First-principles data

amorphous InGaZnO4, Zn atom (neighbours O at 1.99, 2.01, 2.08 and 2.08 Å; nearest metal Ga at 2.86 Å; 2.27 Å from the defect) at an O vacancy (charge +2; the missing O was bonded to 1 Ga and 2 Zn; nearest metals Zn at 2.3 Å, Zn at 3.0 Å, Ga at 3.4 Å, Zn at 3.5 Å and Ga at 3.6 Å); LAK on r²SCAN geometries (remark: such values missed their lab check; a learned potential made the glass; includes a lasting rearrangement of the glass); quadrupole coupling C_Q of ⁶⁷Zn -17.5 MHz; field-gradient asymmetry η 0.54
amorphous gallium-zinc oxide (1:5 Ga:Zn), Zn atom (bonded to 5 O; 4.00 Å from the defect) at interstitial H (charge -1; as a hydroxyl; nearest metals Ga at 2.4 Å, Zn at 2.5 Å, Zn at 2.5 Å, Zn at 2.6 Å and Zn at 3.0 Å); HSE06 on r²SCAN geometries (remark: such values missed their lab check; a learned potential made the glass; it may ionize in a larger cell; metals trap two of the electrons, and in HSE06 such forms are almost never as stable as charge +1; includes a lasting rearrangement of the glass); quadrupole coupling C_Q of ⁶⁷Zn 18.3 MHz